{"formula": "Ru2WO6", "sg": "P-42_1m, tetragonal", "xc": "DFT-r2SCAN", "remark": "the magnetic order is undecided", "total magnetic moment per atom [μB per atom]": 0.1}